Calculated properties

compound, system, method, remark, result
a free-standing (001) film of 6 cation layers cut from monoclinic (P21/c) ZrO2, with 2 NH3 taken up on each face per 27 Å² cell, one-shot HSE06 on r2SCAN+rVV10 orbitals and geometries, not checked against measurements; the lowest empty level may be a vacuum state; sensitive to the arrangement of H; the k-mesh can miss a band edge, electron affinity (mean of both faces) 0.66 eV; computed band gap (counting any surface states) 4.5 eV
unsupported (100) nanosheet comprising 4 cationic layers of orthorhombic Pca21-HfO2, "polar axis c, with 2 × (O replaced by 2 F) on each face per 25 Å² cell", one-shot HSE06 on r2SCAN+rVV10 orbitals and geometries, not checked against measurements; the k-mesh can miss a band edge, "electron affinity (from the bulk band edge, mean of both faces) 4.00 eV"
unsupported (011) nanosheet comprising 4 cationic layers of orthorhombic Pca21-Hf0.5Zr0.5O2, "polar axis c, Hf and Zr in alternate planes, bare", one-shot HSE06 on r2SCAN+rVV10 orbitals and geometries, not checked against measurements; it may have no barrier to the lower form; only metastable; the k-mesh can miss a band edge, "electron affinity (from the bulk band edge, polarization's positive face) 1.22 eV; electron affinity (from the bulk band edge, polarization's negative face) 1.72 eV"
"free-standing GeO2(110) thin film (rutile, P42/mnm, 4 cation layers)", "2×1 cell, with 5 H2O taken up on each face per 36 Å² cell", one-shot HSE06 on r2SCAN+rVV10 orbitals and geometries, not checked against measurements; some molecules are loosely bound and turn easily; sensitive to the arrangement of H; the k-mesh can miss a band edge, "electron affinity (from the bulk band edge, mean of both faces) 2.75 eV"